Calculated properties

Calculations on MgZn4SeTe4 (No. 44) (uniaxial [001] strain of +2.4%) with PBE yield a longest Mg–X distance (X = first-shell neighbor) of 2.797 Å and a mean ε_trans of -0.829 %.